First-principles data

According to ωB97M-V//ωB97X-D3(BJ), gaseous ClO2F (name: fluorodioxochlorine) has a contribution of F 2p atomic orbitals to the molecular orbital holding the excess electron in the highly stretched anion of 63 %, a contribution of Cl 3p atomic orbitals to the molecular orbital holding the excess electron in the highly stretched anion of 17 %, a contribution of O 2p atomic orbitals to the molecular orbital holding the excess electron in the highly stretched anion of 17 % and a root-mean-square radius of the extra electron's orbital in the much stretched anion of 1.6 Å.